According to r2SCAN+rVV10, a C atom (in CH3; bonded to 3 H, and to Si of the surface) of reacted GaMe3 (split into C2H6BrGa (with Br from the slab, with no bond to the surface) and CH3 (on Si)) on Si(100)-(2×1), with one Br on each dimer atom (coverage 0.85 per nm²) (remark: other products may be lower) has a bonded C–H distance of 1.09 angstrom, a carbon–silicon bond distance to the surface of 1.88 angstrom and a Δz above the uppermost heavy atom of the adsorbate-free surface of -0.2 angstrom.

At the r2SCAN+rVV10 level, a C atom (in C4H10AlO3; bonded to 3 H and C) of the adsorbed product of the step O-AlEt2* + O3 → O-AlEt(CH2CH2-OOOH)* (earlier: AlEt3 monomer binds at O-H and loses Et as C2H6) on low-cristobalite SiO2 (101) facet terminated by single silanols at 4.9/nm² (adsorbed at an areal density of 0.61/nm²) (remark: the product may have lower forms) shows a bonded C–H distance of 1.09 angstrom, a bond length d(C-C) of 1.54 angstrom and a Δz above the uppermost heavy atom of the adsorbate-free surface of 2.8 angstrom.

According to r2SCAN+rVV10, a C atom (in C5H7O2; bonded to H and 2 C) of reacted acetylacetone (enol) (split into C5H7O2 (on Sn) and H (on O)) on bare SnO2 rutile (110) surface (adsorbed at an areal density of 0.78/nm²) (remark: other products may be lower) has a bonded C–H distance of 1.08 angstrom, a minimum bond distance r_min(C–C) of 1.39 angstrom, a maximum C–C bond length of 1.40 angstrom and a Δz above the uppermost heavy atom of the adsorbate-free surface of 2.0 angstrom.

According to r2SCAN+rVV10, a C atom (bonded to 3 H and O) of intact adsorbed MeOH on amorphous Ta2O5 with 4.7 OH per nm² (coverage 0.79 per nm²) (remark: one small patch, and a learned potential made the glass; the surface is metastable, as it has a lower form) has a bonded C–H distance of 1.09 angstrom, a bonded C–O distance of 1.45 angstrom and a Δz above the uppermost heavy atom of the adsorbate-free surface of -1.4 angstrom.

At the r2SCAN+rVV10 level, a C atom (in C5H5; bonded to H and 2 C, and to Pt of the surface; one of 3 alike) of the adsorbed product of the step RuCp2 → Ru(C5H5)* + C5H5* on Pt(111)-(2×2) with 0.25 ML of O in fcc sites (adsorbed at an areal density of 0.94/nm²) (remark: the program warned about the relaxation's electronic state; the product may have lower forms) shows a bonded C–H distance of 1.10 angstrom, a minimum bond distance r_min(C–C) of 1.50 angstrom, a maximum C–C bond length of 1.51 angstrom, a carbon–platinum bond distance to the surface of 2.08 angstrom and a Δz above the uppermost heavy atom of the adsorbate-free surface of 0.9 angstrom.

According to r2SCAN+rVV10, a C atom (bonded to H and 2 C, and to 2 Pd of the surface) of intact adsorbed Ru(EtCp)2 on clean Pd(111) surface (adsorbed at an areal density of 0.95/nm²) (remark: partly dissociated, with a bond stretched by over 18%) has a bonded C–H distance of 1.11 angstrom, a minimum bond distance r_min(C–C) of 1.46 angstrom, a maximum C–C bond length of 1.47 angstrom, a distance from C to the nearest surface Pd atom of 2.22 angstrom, a d_max(C–Pd_surf) of 2.45 angstrom and a Δz above the uppermost heavy atom of the adsorbate-free surface of 1.9 angstrom.

According to r2SCAN+rVV10, a C atom (bonded to H and 2 C; C-C 1.36 to 1.48 Å) of intact adsorbed Pt(MeCp)Me3 on bare Ge(100), with buckled dimers (p(2×2)) (coverage 0.78 per nm²) (remark: partly dissociated, with a bond stretched by over 18%; at best metastable, as a reacted form is lower) has a bonded C–H distance of 1.08 angstrom and a Δz above the uppermost heavy atom of the adsorbate-free surface of 1.4 angstrom.

At the r2SCAN+rVV10 level, a C atom (bonded to 3 H and C; C-C 1.51 Å; one of 3 alike) of intact adsorbed Si(OEt)4 on fluorinated m-HfO2(-111) slab with 18.3 F atoms per nm² of surface (adsorbed at an areal density of 0.76/nm²) (remark: the surface is metastable, as it has a lower form; a bond of the surface opens) shows a bonded C–H distance of 1.09 angstrom and a Δz above the uppermost heavy atom of the adsorbate-free surface of 4.5 angstrom.

At the r2SCAN+rVV10 level, a C atom (bonded to H, 2 C and Ru; one of 5 alike) of intact adsorbed RuCpEt(CO)2 on hydroxylated monoclinic ZrO2(-111), with 4.5 bridging OH per nm² (coverage 0.75 per nm²) shows a bonded C–H distance of 1.08 angstrom, a minimum bond distance r_min(C–C) of 1.42 angstrom, a maximum C–C bond length of 1.43 angstrom, a bonded C–Ru distance of 2.27 angstrom and a Δz above the uppermost heavy atom of the adsorbate-free surface of 4.0 angstrom.